First-principles data

When Fe2PtNi (Pmm2, no. 25) is calculated with r²SCAN, the net spin moment is 1.7 Bohr magnetons per atom.
When Fe2CoPd (P4/mmm) is calculated with PBE, the net spin moment is 1.9 Bohr magnetons per atom.
When MnZn (Pm-3m, no. 221) is calculated with HSE06, the net spin moment is 1.9 Bohr magnetons per atom.
We ran r²SCAN on Ti2V4O9 (P-3c1, no. 165) and found that its net spin moment is 0.0 Bohr magnetons per atom.
We ran LDA on Co3Mn2S2 (R-3m, no. 166) and found that its net spin moment is 1.0 Bohr magnetons per atom.
We ran PBEsol on MnFeCo3Ni3 (P-4m2, no. 115) ((001) in-plane biaxial strain of +1.2%) and found that its net spin moment is 1.4 Bohr magnetons per atom.
We ran PBE on Y3FeAs3 (Cmce) and found that its net spin moment is 0.3 Bohr magnetons per atom.
We ran PBE on YCo4Ni (P-6m2, no. 187) and found that its net spin moment is 1.0 Bohr magnetons per atom.
We ran rev-vdW-DF2 on CdI2-type iron(II) iodide ((0001) in-plane biaxial strain of +1%) and found that its net spin moment is 0.0 Bohr magnetons per atom.
We ran LDA on chromium disulfide (CrS2) (Fd-3m, no. 227) (input structure in space group R-3m) and found that its net spin moment is 0.7 Bohr magnetons per atom.
When VMoS3Se (P3m1, no. 156) (constrained to the TaMoS3Se lattice) is calculated with PBE+D3(BJ), the net spin moment is 0.1 Bohr magnetons per atom.
We ran PBE on La2ZrCo10Ni6 (R3m, no. 160) and found that its net spin moment is 0.8 Bohr magnetons per atom.
We ran r²SCAN on a freestanding sheet of CoBrCl and found that its net spin moment is 1.0 Bohr magnetons per atom.
When MoNbTi2O8 (C2/m, no. 12) ((010) in-plane biaxial strain of -3%) is calculated with r²SCAN, the net spin moment is 0.3 Bohr magnetons per atom.
When Ce2TeS (P4/mmm, no. 123) ((100) in-plane biaxial strain of +1%) is calculated with LAK, the net spin moment is 0.6 Bohr magnetons per atom.
When Mn6SnBi (P-6m2, no. 187) is calculated with r²SCAN, the net spin moment is 2.3 Bohr magnetons per atom.